Q: What does r2SCAN + spin-orbit coupling give for Ba2LaSnS5 in #36 (remark: The undoped crystal's own electrons and holes change the coefficient by 10 μV/K or more up to 10²¹ per cm³ at 300 K, up to 10²¹ at 600 K and up to 10²¹ at 900 K, and the second set's often at heavier doping and lower temperature too. Those values, of which some even have their sign reversed, hang on the overlap, and on giving electrons and holes the same relaxation time. r2SCAN can close a real gap. HSE06 gives these bands no gap)?
A: The undoped Seebeck coefficient (a, 900 K) is 6 μV/K.

Q: What does G0W0@HSE06 give for stephanite (Ag5SbS4) (with r2SCAN cell and atomic positions)?
A: The calculated least direct gap is 1.86 eV.
Experimentally, it has a band gap of 1.6 eV (stephanite).